NiGe2Se4 (P2/m), gap: HSE06, wavelength: 1550, thickness: 500 by PBE with spin-orbit coupling, by independent particles and with the shift to HSE06's gap, at 1550 nm -> refractive index at 1550 nm, if that lies below the direct gap with spin-orbit coupling 3.07, birefringence at 1550 nm, if that lies below the direct gap with spin-orbit coupling 0.372